## hafnium zirconate (Pc, #7), iron at the hafnium position, polar orthorhombic phase, Hf and Zr in alternate (001) planes, charge +2, spin 2, about C1 symmetry, nucleus: Fe with 6 O at 1.79 to 1.94 Å, part of the defect and with the most spin
DFT-HSE06 results
remark: transition-metal guests' couplings missed their lab check; a lower, rearranged state exists; the ground state is unsure; the orbital term is left out, and may be large
isotropic ⁵⁷Fe hyperfine coupling constant A_iso: -11.7 MHz
⁵⁷Fe dipolar hyperfine parameter A_dip (A∥ = A_iso + 2A_dip): -0.79 MHz

## bixbyite diindium trioxide, iron at the indium position, charge +2, spin 3/2, on the In site with 6 O at a mean 2.18 Å, about S6 symmetry, nucleus: Fe with 6 O at 1.91 Å, part of the defect and with the most spin
DD-PBE0 on HSE06 geometries results
remark: transition-metal guests' couplings missed their lab check; the orbital term is left out, and may be large
isotropic ⁵⁷Fe hyperfine coupling constant A_iso: -14.5 MHz
⁵⁷Fe dipolar hyperfine parameter A_dip (A∥ = A_iso + 2A_dip): 0.53 MHz

## monoclinic hafnium(IV) oxide (P21/c, #14), iron at the hafnium position, charge -1, spin 5/2, about C1 symmetry, nucleus: Fe with 6 O at 1.96 to 2.30 Å, part of the defect and with the most spin
DD-PBE0 on HSE06 geometries results
remark: transition-metal guests' couplings missed their lab check; the orbital term is left out, and may be large
isotropic ⁵⁷Fe hyperfine coupling constant A_iso: -20.9 MHz
⁵⁷Fe dipolar hyperfine parameter A_dip (A∥ = A_iso + 2A_dip): 0.10 MHz

## beta-Ga2O3 (C2/m), Fe on Ga's site, charge +1, spin 2, on the Ga site with 6 O at a mean 2.00 Å, about C1 symmetry, nucleus: Fe with 6 O at 1.84 to 2.16 Å, part of the defect and with the most spin
DFT-HSE06 results
remark: transition-metal guests' couplings missed their lab check; the ground state is unsure; the orbital term is left out, and may be large
isotropic ⁵⁷Fe hyperfine coupling constant A_iso: -16.7 MHz
⁵⁷Fe dipolar hyperfine parameter A_dip (A∥ = A_iso + 2A_dip): 3.47 MHz

## gallium mononitride, iron interstitial, charge +3, spin 5/2, about C3v symmetry, nucleus: Fe with 3 N at 1.94 Å and 6 Ga at 2.43 to 2.54 Å, part of the defect and with the most spin
PBEsol on HSE06 geometries results
remark: transition-metal guests' couplings missed their lab check; the orbital term is left out, and may be large
isotropic ⁵⁷Fe hyperfine coupling constant A_iso: -9.99 MHz
⁵⁷Fe dipolar hyperfine parameter A_dip (A∥ = A_iso + 2A_dip): -0.63 MHz

## alpha-Al2O3 (R-3c), interstitial Fe, charge +1, spin 3/2, about Ci symmetry, nucleus: Fe with 6 O at 2.06 to 2.08 Å and 2 Al at 2.19 Å, part of the defect and with the most spin
r²SCAN on HSE06 geometries results
remark: transition-metal guests' couplings missed their lab check; the orbital term is left out, and may be large
isotropic ⁵⁷Fe hyperfine coupling constant A_iso: -19.7 MHz
⁵⁷Fe dipolar hyperfine parameter A_dip (A∥ = A_iso + 2A_dip): -5.13 MHz

## elemental silicon, iron interstitial, charge +1, spin 3/2, about C3v symmetry, nucleus: Fe with 10 Si at 2.42 to 2.80 Å, part of the defect and with the most spin
r²SCAN on HSE06 geometries results
remark: transition-metal guests' couplings missed their lab check; the orbital term is left out, and may be large
isotropic ⁵⁷Fe hyperfine coupling constant A_iso: -9.89 MHz
⁵⁷Fe dipolar hyperfine parameter A_dip (A∥ = A_iso + 2A_dip): 1.77 MHz

## Si2N2O (Cmc21), Fe on Si's site, charge -1, spin 5/2, about C1 symmetry, nucleus: Fe with 1 O at 1.82 Å and 3 N at 1.89 to 1.91 Å, part of the defect and with the most spin
r²SCAN on HSE06 geometries results
remark: transition-metal guests' couplings missed their lab check; the orbital term is left out, and may be large
isotropic ⁵⁷Fe hyperfine coupling constant A_iso: -12.5 MHz
⁵⁷Fe dipolar hyperfine parameter A_dip (A∥ = A_iso + 2A_dip): -0.16 MHz

## anatase TiO2 (I41/amd), Fe on Ti's site, charge 0, spin 2, about D2d symmetry, nucleus: Fe with 6 O at 1.83 to 1.98 Å, part of the defect and with the most spin
DD-PBE0 on HSE06 geometries results
remark: transition-metal guests' couplings missed their lab check; the orbital term is left out, and may be large
isotropic ⁵⁷Fe hyperfine coupling constant A_iso: -18.6 MHz
⁵⁷Fe dipolar hyperfine parameter A_dip (A∥ = A_iso + 2A_dip): -4.01 MHz

## beta-Si3N4 (P63/m), Fe on Si's site, charge 0, spin 2, about Cs symmetry, nucleus: Fe with 4 N at 1.81 to 1.86 Å, part of the defect and with the most spin
r²SCAN on HSE06 geometries results
remark: transition-metal guests' couplings missed their lab check; the ground state is unsure; the orbital term is left out, and may be large
isotropic ⁵⁷Fe hyperfine coupling constant A_iso: -10.4 MHz
⁵⁷Fe dipolar hyperfine parameter A_dip (A∥ = A_iso + 2A_dip): -3.73 MHz

## rutile tin(IV) oxide, iron at the tin position, charge 0, spin 2, about D2h symmetry, nucleus: Fe with 6 O at 1.91 to 2.06 Å, part of the defect and with the most spin
r²SCAN on HSE06 geometries results
remark: transition-metal guests' couplings missed their lab check; the orbital term is left out, and may be large
isotropic ⁵⁷Fe hyperfine coupling constant A_iso: -14.3 MHz
⁵⁷Fe dipolar hyperfine parameter A_dip (A∥ = A_iso + 2A_dip): 2.94 MHz